Computed values

Crystal  Symmetry  Case  Method  Remark  Result
amorphous Al3O3N with one added Ga atom  -  q = +3 e, Fermi level in mid-gap, arithmetic mean over the global-minimum sites of the cells  HSE06 on r2SCAN geometries  not checked against measurements; a learned potential made the glass  solution energy (against a free Ga atom) -1.08 eV
single Ir adatom on Ir(111) with N preadsorbed at 5.8 × 10¹⁴ atoms/cm²  -  periodic surface cell of 1.03 square nanometres  rev-vdW-DF2  this method missed its lab check on clean surfaces  formation energy (against Ir(s)) 1.90 eV; change in adsorption energy from the clean surface (positive if weaker) 0.07 eV
InGaZnO4 in the amorphous phase  -  metal atom (of those within 4 Å) whose 1s level changes most at interstitial H (charge +1)  r2SCAN ΔSCF  not checked against measurements; a learned potential made the glass; without the cell's charged background, about 0.2 eV higher per unit of positive charge; some sites include a lasting rearrangement of the glass  core-level Ga 2p binding-energy shift (relative to its element's mean in the defect-free film, mean over 26 sites where that is Ga) 0.28 eV; core-level Ga 2p binding-energy shift (relative to its element's mean in the defect-free film, lowest of 26 sites where that is Ga) -0.17 eV; core-level Ga 2p binding-energy shift (relative to its element's mean in the defect-free film, highest of 26 sites where that is Ga) 0.65 eV; core-level Ga 2p binding-energy shift (relative to its element's mean in the defect-free film, mean over the 18 sites where it's bonded to 4 O) 0.32 eV; core-level In 3d binding-energy shift (relative to its element's mean in the defect-free film, mean over 13 sites where that is In) 0.11 eV
amorphous In-Ga-Zn oxide (In:Ga:Zn = 4:2:3)  -  Ga atom (bonded to 4 O; 3.98 Å from the defect) at an O vacancy with one H 3.7 Å away (charge -1; as H on metal; the missing O was bonded to 1 In, 1 Ga and 2 Zn; the metals nearest to the vacant site are Zn at 1.6 Å, In at 2.0 Å, In at 2.2 Å, Zn at 2.3 Å and Ga at 3.0 Å)  r2SCAN  not checked against measurements; a learned potential made the glass; it may ionize in a larger cell; metals trap two of the electrons, and in HSE06 such forms are almost never as stable as charge +1; without the cell's charged background, about 0.2 eV higher per unit of positive charge; with the core hole its sign may differ  initial-state Ga 1s binding-energy shift (relative to its element's mean in the defect-free film) -0.28 eV; initial-state Ga 1s binding-energy shift (relative to the same atom without the defect) -0.18 eV
a-Ga-Zn-O (cation ratio Ga:Zn = 1:1)  -  O atom (bonded to 1 Ga and 2 Zn; 3.42 Å from the defect) at an O vacancy (charge +2; the missing O was bonded to 1 Ga and 3 Zn; nearest metals Ga at 2.2 Å, Zn at 2.7 Å, Zn at 2.8 Å, Zn at 2.8 Å and Zn at 3.1 Å)  HSE06 on r2SCAN geometries  such values missed their lab check; a learned potential made the glass; includes a lasting rearrangement of the glass  quadrupole coupling C_Q of ¹⁷O 3.78 MHz
the gas-phase oxidative addition Rh(MeCp) + PH3 → RhH(MeCp)(PH2)  -  -  PBE0-D3(BJ)//ωB97X-D3(BJ)  the same calculation in ωB97M-V missed its lab check on transition metals' reaction enthalpies  reaction enthalpy at 298 K -194.3 kJ/mol
(10-10) face of α-quartz SiO2 carrying 7.6 vicinal silanol groups per nm²  -  etch step (*O)2SiF2 + HCl(g) → (*O)SiClF2 + *OH (HCl breaking the Si-O back bond; once the site has reacted with 1 HF), lateral cell size: 1.31 nm²  r2SCAN+rVV10  -  Si-Cl distance at the transition state (a bond that the reaction forms) 2.44 Å; O-H distance at the transition state (a bond that the reaction forms) 1.03 Å; Cl-H distance at the transition state (a bond that the reaction breaks) 1.85 Å; Si-O distance at the transition state (a bond that the reaction breaks) 1.76 Å
otherwise H-covered Ge(001)-2×1  -  reaction CH2CH(CH3)2* → H* + CH2C(CH3)2(g) (β-hydride elimination; the group's β H atom goes to the Ge atom that bore the alkyl) at the two atoms of one dimer (Ge-CH2CH(CH3)2 and Ge-H), 2.56 nm² cell  r2SCAN+rVV10  not checked against measurements  activation barrier 2.95 eV; reverse barrier (from the adsorbed products) 1.79 eV
hexagonal GaN  -  Be–Fe complex (Be_{i}–Fe_{Ga}), charge +2, Cs symmetry, atom: the defect's Be, with 3 N and 6 Ga as neighbours  r2SCAN  -  on-site force constant (stiffest axis, with all other atoms held) 18.6 eV/Å²; on-site force constant (middle axis, with all other atoms held) 17.2 eV/Å²; on-site force constant (softest axis, with all other atoms held) 8.23 eV/Å²
a-In–Ga–Zn–O with cation ratio In:Ga:Zn = 2:3:1  -  O atom (bonded to 2 In and 1 Ga; 2.79 Å from the defect) at an O vacancy (charge 0; the missing O was bonded to 2 Ga and 1 Zn; nearest metals Ga at 1.5 Å, Zn at 1.8 Å, In at 2.5 Å, Ga at 3.0 Å and Zn at 3.2 Å)  r2SCAN  such values missed their lab check; a learned potential made the glass  quadrupole coupling C_Q of ¹⁷O 6.32 MHz; field-gradient asymmetry η 0.74
fluorinated TiO2 anatase (101) carrying 5.2 atop and 5.2 bridging F per square nanometre, after each of 5.2 O per square nanometre was replaced by 2 F  -  in-plane supercell area: 1.16 nm2  r2SCAN+rVV10  a rebuilt layer, which a real surface needn't reach; from a provisional projection  mean ICOHP of the intact back bonds to F, O before the modification (lifted surface Ti bonded to 1 F of the added atoms) -4.02 eV; mean ICOHP of the intact back bonds to F, O after the modification (lifted surface Ti bonded to 1 F of the added atoms) -3.68 eV
pristine C54 TiSi2(001)  -  Hf atom (bonded to H, 3 N and C, and to 2 Si of the surface) of intact adsorbed HfCp(NMe2)3, adsorbed at a surface density of 0.64 × 10¹⁴ per cm²  r2SCAN+rVV10  the thin slab distorts; the surface is metastable, as it has a lower form; partly dissociated, with a bond stretched by over 18%; at best metastable, as a reacted form is lower  height above the adsorbate-free surface's top heavy atom 2.4 Å
Co  Fm-3m, #225  Br hopping between interstitial positions, spin-polarized FM, Br pushes an Co atom off its site and occupies it en route  RPBE + harmonic transition-state theory  not checked against measurements; the small cell strains the interstitial, raising its energy; the small cell strains the saddle, raising its energy; one saddle of the network is mostly a move of host atoms, with an assumed prefactor; most of the impurity would be trapped at vacancies, so a measured diffusivity would be lower  log10 of the diffusivity in m²/s (100 °C) -15.4; log10 of the diffusivity in m²/s (400 °C) -11.6; log10 of the diffusivity in m²/s (800 °C) -9.9; activation energy of diffusion (Arrhenius slope at 400 °C) 0.62 eV; log10 of the diffusion prefactor D0 in m²/s (400 °C) -6.9
rock-salt MgO  -  Zr substitutional on Mg, charge state +1, 1 unpaired electron, free-carrier scattering neglected, defect concentration 1 × 10²⁰ cm⁻³  r2SCAN + T-matrix and Boltzmann transport  this method missed its lab check on dopants that give free carriers; the defect's scattering is probably a little low; leaves out scattering by the defect's spin or reorientation  reduction of the lattice thermal conductivity at 300 K 28 %; added thermal resistivity at 300 K 7.3 m K/kW
Ir1 Si1  Pnma, #62  Cr dissolved, chemical potentials bounded by the elemental phases or spontaneous vacancy formation, competing compounds not considered  r2SCAN  not checked against measurements  equilibrium activation energy of diffusion as an interstitial, from its most stable site (Ir-rich) 2.64 eV; equilibrium activation energy of diffusion as an interstitial, from its most stable site (Si-rich) 4.08 eV
interfacial In dangling bond backed by two P and one O, with H added, in HfO2 on In-terminated InP(001)  -  site in InP, distance to interface 2 = 1.0 Å, lower (001) face terminated by cations, next to HfO2  r2SCAN  one site in one model; a lower structure may be missing; a form with H as a separate proton is probably lower; not checked against measurements  binding energy (positive if bound) relative to a free H atom (Fermi level at the VBM of InP) 0.92 eV
hydroxylated (001)-oriented monoclinic ZrO2 surface with 7.5 × 10¹⁴ bridging OH/cm²  -  band of the O-H stretch of OH bonded to two Zr (one mode per cell) at the reacting site before the step O-H* + SiMe3(NMe2) → O-SiMe3* + HNMe2, slab model with a cell area of 1.1 nm²  PBEsol  -  mean length of the stretching bonds 0.972 Å
V_Si near the interface of SiO2 on a strain-relaxed Si0.75Ge0.25(001) substrate  -  in the Si0.75Ge0.25, 7.9 Å away from interface 1, site bonded to 1 germanium and 3 silicon atoms  r2SCAN  one site in one model; the defect moves or rebonds away from this site; the same calculation in HSE06 missed its lab check  transition level above valence band of Si0.75Ge0.25 (0/-1) 0.24 eV; transition level above valence band of Si0.75Ge0.25 (-1/-2) 0.52 eV
IrF* on Al/Ir-terminated IrAl(110) precovered with 15.6 Al*/nm²  -  periodic surface cell of 1.02 square nanometres  rev-vdW-DF2  this method missed its lab check on clean surfaces  formation energy (against Ir(s), HF(g) and H2(g)) -0.80 eV; change in adsorption energy from the clean surface (positive if weaker) -1.68 eV
cubic Y2O3  -  Ti substitutional on Y, global-minimum configuration found for each charge state  r2SCAN  the supercell may bias an open shell's anisotropy; not checked against measurements  lowest principal value of the elastic dipole (positive if it expands the crystal) (charge 0) -10.2 eV; middle principal value of the elastic dipole (positive if it expands the crystal) (charge 0) -10.2 eV; highest principal value of the elastic dipole (positive if it expands the crystal) (charge 0) -9.6 eV
Al(CH3)2F adsorbate on Ni2Al3(10-11), Al-terminated  -  -  r2SCAN+rVV10//rev-vdW-DF2  the same calculation in rev-vdW-DF2 missed its lab check  adsorption energy (negative if bound) -1.87 eV; formation energy (against Al(s), CH4(g), HF(g) and H2(g)) -1.86 eV
bare monoclinic HfO2(001)  -  intact adsorbed CoCp(CO)2, coverage 0.95 per nm²  r2SCAN on r2SCAN+rVV10 geometries  the surface is metastable, as it has a lower form; a bond of the surface opens  shift of the vacuum level by the adsorbate (relative to the adsorbate-free surface) -0.47 eV
reaction AlH(iPr-amd)* → AlH* + iPr-amd* on Al/Cu-terminated θ-CuAl2(101)  -  iPr-amd: N,N'-diisopropylacetamidinate  optB88-vdW//rev-vdW-DF2  the same calculation in rev-vdW-DF2 missed its lab check  activation barrier from the adsorbed reactant 0.80 eV
a-In-Zn-O (cation ratio In:Zn = 1:3)  -  O atom (bonded to 1 In and 3 Zn; 3.67 Å from the defect) at interstitial H (charge -1; as H on metal; nearest metals In at 1.8 Å, Zn at 2.5 Å, Zn at 2.6 Å, Zn at 2.7 Å and Zn at 3.2 Å)  LAK on r2SCAN geometries  such values missed their lab check; a learned potential made the glass; usually not the lowest form at this charge; the sign means little, as η is near 1  quadrupole coupling C_Q of ¹⁷O -1.39 MHz